{"compound": "tetragonal P42/nmc HfO2 with Lu and Nb substituting 12.5% and 12.5% of the cations, respectively", "system": "zero pressure, one Hf24Lu4Nb4O64 SQS", "method": "r2SCAN+rVV10", "calculated density [g/cm3]": 9.951, "effective polar optical phonon frequency [cm^-1]": 218}
{"compound": "Pca21-phase ZrO2 doped with 6.25% Y and 6.25% Sc (cation-site basis) and containing 3.12% compensating O vacancies (O-site basis)", "system": "zero pressure, one Zr28Y2Sc2O62 SQS", "method": "r2SCAN+rVV10", "remark": "a more distorted form of the stress-free polar phase is lower", "calculated density [g/cm3]": 5.788, "effective polar optical phonon frequency [cm^-1]": 285}
{"compound": "tetragonal (P42/nmc) ZrO2 with Ga on 6.25% of the cation sites and compensating vacancies on 1.56% of the O sites", "system": "clamped to the polar phase's (111) plane at -1% biaxial strain, in its own lowest orientation, one quasi-random Zr30Ga2O63 cell", "method": "r2SCAN+rVV10", "calculated density [g/cm3]": 6.041, "effective polar optical phonon frequency [cm^-1]": 218}
{"compound": "solid Sn(C12H28NP2Te2)2 (C12H28NP2Te2 has SMILES CC(C)P(=[Te])(N=P([Te-])(C(C)C)C(C)C)C(C)C)", "system": "molecular solid, C2/c, 4 f.u. per primitive cell", "method": "rev-vdW-DF2", "calculated density [g/cm3]": 1.996, "length of the crystallographic unique axis [Å]": 9.678}
{"compound": "Pca2₁ ZrO2 with 9.38% Zn on cation sites, compensated by vacancies on 4.69% of O sites", "system": "zero pressure, one Zr29Zn3O61 SQS", "method": "r2SCAN+rVV10", "calculated density [g/cm3]": 5.859, "effective polar optical phonon frequency [cm^-1]": 299}
{"compound": "wurtzite-structure Al0.67Sc0.33N with 16.7% of its cation sites occupied by Gd", "system": "zero pressure, one Al24Sc16Gd8N48 SQS", "method": "r2SCAN+rVV10", "calculated density [g/cm3]": 4.497, "effective polar phonon frequency normal to the c axis [cm^-1]": 546, "effective polar phonon frequency along c [cm^-1]": 424}
{"compound": "TiSi", "space_group": "Pnma", "system": "randomly distributed substitutional Ti on Si sites, 3.1 defects per 100 lattice sites, i.e. 6% of the Si sublattice", "method": "PBEsol", "theoretical density [g/cm3]": 4.36, "volume dilatation referred to a perfect lattice of as many sites (uncertain by no less than 0.5 percentage points) [%]": 1.2}
{"compound": "Ir", "space_group": "Fm-3m", "system": "randomly placed interstitial B atoms, 2.9 per 100 lattice sites", "method": "PBEsol", "theoretical density [g/cm3]": 22.3, "volume dilatation referred to a perfect lattice of as many sites (uncertain by no less than 0.5 percentage points) [%]": 1.8}
{"compound": "Pca2₁ ZrO2 with 6.25% Gd on cation sites, compensated by vacancies on 1.56% of O sites", "system": "(001) film, +3% epitaxial strain, one Zr30Gd2O63 SQS supercell", "method": "r2SCAN+rVV10", "calculated density [g/cm3]": 5.873, "effective polar optical phonon frequency [cm^-1]": 262}
{"compound": "a-Si:H with C_H = 10 at.% (simulation cell: H12Si108)", "system": "over an ensemble of 5 cells of 120 atoms", "method": "r2SCAN+rVV10", "remark": "a learned potential made the glass", "density [g/cm³]": 2.16}
{"compound": "wurtzite GaN with 12.5% Be and 12.5% Sn on the cation sublattice", "system": "zero pressure, one Ga36Be6Sn6N48 SQS", "method": "r2SCAN+rVV10", "calculated density [g/cm3]": 6.055, "effective polar phonon frequency normal to the c axis [cm^-1]": 533, "effective polar phonon frequency along c [cm^-1]": 512}
{"compound": "Pca21-phase Hf0.5Zr0.5O2 doped with 6.25% Y and 6.25% Ga (cation-site basis) and containing 3.12% compensating O vacancies (O-site basis)", "system": "zero pressure, one Hf14Zr14Y2Ga2O62 SQS", "method": "r2SCAN+rVV10", "calculated density [g/cm3]": 7.823, "effective polar optical phonon frequency [cm^-1]": 290}
{"compound": "wurtzite Al0.75Sc0.25N with Zn on 4.17% of the cation sites and Hf on 4.17% of the cation sites", "system": "stress-free, one quasi-random Al32Sc12Hf2Zn2N48 cell", "method": "r2SCAN+rVV10", "calculated density [g/cm3]": 3.871, "effective polar phonon frequency normal to the c axis [cm^-1]": 609, "effective polar phonon frequency along c [cm^-1]": 499}
{"compound": "tetragonal (P42/nmc) Hf0.5Zr0.5O2 with Ni on 6.25% of the cation sites and compensating vacancies on 3.12% of the O sites", "system": "stress-free, one quasi-random Hf15Zr15Ni2O62 cell", "method": "r2SCAN+rVV10", "remark": "the tetragonal cell is distorted, and is tetragonal only on average", "calculated density [g/cm3]": 8.108, "effective polar optical phonon frequency [cm^-1]": 226}
{"compound": "tetragonal P42/nmc HfO2 with Nd substituting 18.8% of the cation sites and charge-compensating vacancies on 4.69% of the O sites", "system": "zero pressure, one Hf26Nd6O61 SQS", "method": "r2SCAN+rVV10", "remark": "the tetragonal cell is distorted, and is tetragonal only on average; nearer to cubic than to tetragonal", "calculated density [g/cm3]": 9.783, "effective polar optical phonon frequency [cm^-1]": 244}
{"compound": "tetragonal P42/nmc HfO2 with Cd substituting 3.12% of the cation sites and charge-compensating vacancies on 1.56% of the O sites", "system": "zero pressure, one Hf31CdO63 SQS", "method": "r2SCAN+rVV10", "calculated density [g/cm3]": 10.431}